{"formula": "NiMnFeF6", "sg": "P312", "xc": "r2SCAN+U", "density ρ [g cm⁻³]": 4.43, "energy relative to competing phases [meV atom⁻¹]": 54}
{"formula": "Na2Rh3PdB4", "sg": "C222", "xc": "DFT-r2SCAN", "density ρ [g cm⁻³]": 5.94, "energy relative to competing phases [meV atom⁻¹]": 31, "E_coh [eV/atom]": 5.03, "density of states at the Fermi energy [per eV per atom]": 0.18}
{"formula": "ordered Cs0.5Na2.5As", "sg": "P-3m1", "xc": "r2SCAN+rVV10", "density ρ [g cm⁻³]": 2.80, "energy relative to competing phases [meV atom⁻¹]": 48, "E_coh [eV/atom]": 2.05, "density of states at the Fermi energy [per eV per atom]": 0.06}
{"formula": "(C2H4O)2(Cl2)", "sg": "P-1", "xc": "r2SCAN+D4", "density ρ [g cm⁻³]": 1.47}
{"formula": "CsMoI4", "sg": "R3m", "xc": "r2SCAN+rVV10", "density ρ [g cm⁻³]": 4.75, "E_coh [eV/atom]": 2.92}
{"formula": "Rb2KCoF6", "sg": "P-1", "xc": "r2SCAN+U", "density ρ [g cm⁻³]": 3.70, "energy relative to competing phases [meV atom⁻¹]": 13}
{"formula": "NaNi2AlO6", "sg": "P2/m", "xc": "r2SCAN+rVV10", "density ρ [g cm⁻³]": 4.07, "E_coh [eV/atom]": 4.91}
{"formula": "BiXeF7", "sg": "P1", "xc": "r2SCAN+D4", "density ρ [g cm⁻³]": 4.78, "energy relative to competing phases [meV atom⁻¹]": 49}
{"formula": "Sc2Rh3Ge5", "sg": "Cmc21", "xc": "DFT-r2SCAN", "density ρ [g cm⁻³]": 7.70, "energy relative to competing phases [meV atom⁻¹]": 43, "E_coh [eV/atom]": 5.10, "density of states at the Fermi energy [per eV per atom]": 0.35}
{"formula": "CsK2Bi", "sg": "Fm-3m", "xc": "r2SCAN+rVV10", "density ρ [g cm⁻³]": 4.26, "energy relative to competing phases [meV atom⁻¹]": -32, "E_coh [eV/atom]": 1.84}
{"formula": "ThMn2B2", "sg": "I4/mmm", "xc": "DFT-r2SCAN", "density ρ [g cm⁻³]": 8.85, "E_coh [eV/atom]": 5.26, "density of states at the Fermi energy [per eV per atom]": 0.553}
{"formula": "Cs2NiCl6", "sg": "Fm-3m", "xc": "r2SCAN+rVV10", "density ρ [g cm⁻³]": 3.52, "energy relative to competing phases [meV atom⁻¹]": 3, "E_coh [eV/atom]": 3.12}
{"formula": "Ca3Ni7Cu2", "sg": "R-3m", "xc": "DFT-PBE", "density ρ [g cm⁻³]": 6.12, "energy relative to competing phases [meV atom⁻¹]": -10, "E_coh [eV/atom]": 4.01, "density of states at the Fermi energy [per eV per atom]": 0.88}
{"formula": "PbHgTe2", "sg": "Pnma", "xc": "r2SCAN+rVV10", "density ρ [g cm⁻³]": 8.06, "energy relative to competing phases [meV atom⁻¹]": 46, "E_coh [eV/atom]": 2.49}
{"formula": "MgIr3Sn6", "sg": "I4/mmm", "xc": "DFT-r2SCAN", "density ρ [g cm⁻³]": 10.54, "energy relative to competing phases [meV atom⁻¹]": -29, "E_coh [eV/atom]": 4.61, "density of states at the Fermi energy [per eV per atom]": 0.20}
{"formula": "Ca8Se7", "sg": "Fm-3m", "xc": "DFT-r2SCAN", "density ρ [g cm⁻³]": 3.51, "energy relative to competing phases [meV atom⁻¹]": 35, "E_coh [eV/atom]": 4.43}
{"formula": "ScNi2P", "sg": "Pnma", "xc": "DFT-PBE", "density ρ [g cm⁻³]": 6.05, "energy relative to competing phases [meV atom⁻¹]": 25, "E_coh [eV/atom]": 5.18, "density of states at the Fermi energy [per eV per atom]": 0.43}
{"formula": "K3Ba3VAs4", "sg": "P63mc", "xc": "DFT-r2SCAN", "density ρ [g cm⁻³]": 3.87, "energy relative to competing phases [meV atom⁻¹]": 12, "E_coh [eV/atom]": 3.20}
{"formula": "TaNiP", "sg": "Pnma", "xc": "DFT-PBE", "density ρ [g cm⁻³]": 11.51, "energy relative to competing phases [meV atom⁻¹]": -3, "E_coh [eV/atom]": 6.23, "density of states at the Fermi energy [per eV per atom]": 0.17}
{"formula": "Hf5HgF2", "sg": "P3m1", "xc": "r2SCAN+rVV10", "density ρ [g cm⁻³]": 12.57, "energy relative to competing phases [meV atom⁻¹]": 120, "E_coh [eV/atom]": 5.73, "density of states at the Fermi energy [per eV per atom]": 0.36}
{"formula": "Hg2MnPt3Se6", "sg": "P-3m1", "xc": "DFT-r2SCAN", "density ρ [g cm⁻³]": 9.80, "energy relative to competing phases [meV atom⁻¹]": 10, "E_coh [eV/atom]": 3.52, "density of states at the Fermi energy [per eV per atom]": 0.24}
{"formula": "spinel AgInCr4S8", "xc": "DFT-r2SCAN", "density ρ [g cm⁻³]": 4.25, "energy relative to competing phases [meV atom⁻¹]": -41, "E_coh [eV/atom]": 4.01}
{"formula": "KLaSiS4", "sg": "P21", "xc": "DFT-r2SCAN", "density ρ [g cm⁻³]": 3.01, "energy relative to competing phases [meV atom⁻¹]": -49, "E_coh [eV/atom]": 4.74, "measured": "KLaSiS4 (monoclinic): density 3.127 g/cm³ (single crystal, from X-ray cell)"}
{"formula": "Na2SrRu12O24", "sg": "I4/m", "xc": "DFT-r2SCAN", "density ρ [g cm⁻³]": 6.92, "energy relative to competing phases [meV atom⁻¹]": 28, "E_coh [eV/atom]": 5.08, "density of states at the Fermi energy [per eV per atom]": 0.25}